Ni3Al (space group Pm-3m), S trapped at a vacancy of Ni, S next to 8 Ni and 4 Al by PBEsol on rescaled r2SCAN geometries (remark: not checked against measurements; run without spin, though r2SCAN would give the crystal moments) -> binding energy of interstitial sulfur to the vacancy excluding ZPE (positive for attraction) 2.52 eV, vacancy trap binding energy for the sulfur interstitial (attraction positive, r2SCAN ZPVE included) 2.58 eV
MoSi2 (space group I4/mmm), bound S–vacancy pair, with the vacancy on the Si site,, sulfur with 5 Mo and 9 Si in its coordination shell by r2SCAN (remark: not checked against measurements) -> binding energy of interstitial sulfur to the vacancy excluding ZPE (positive for attraction) 7.25 eV, E_bind(S_i–vacancy) incl. ZPE (attraction positive) 7.27 eV